{"formula": "Al vacancy near the interface of SiO₂ on the polar faces of Al₀.₂₅Ga₀.₇₅N", "case": "d = 3.1 Å from interface 1 on the Al₀.₂₅Ga₀.₇₅N side, metal-polar Al₀.₂₅Ga₀.₇₅N (0001) contacting SiO₂, 4×N coordination", "xc": "HISS", "remark": "one site in one model; the defect moves or rebonds away from this site; not converged with the cell's size; the same calculation in HSE06 missed its lab check", "transition level above valence band of Al0.25Ga0.75N (+3/0) [eV]": 1.02}
{"formula": "substitutional As at the Si dangling-bond site (three N neighbours) near the interface between Si₃N₄ and the polar faces of Al₀.₂₅Ga₀.₇₅N", "case": "1.0 Å from the N-face Al₀.₂₅Ga₀.₇₅N (0001̄) interface (interface 2) into the amorphous Si₃N₄", "xc": "HSE06 hybrid DFT", "remark": "one site in one model; includes a wider rearrangement of the stack; this method missed its lab check", "transition level above valence band of Al0.25Ga0.75N (-1/-2) [eV]": 3.59}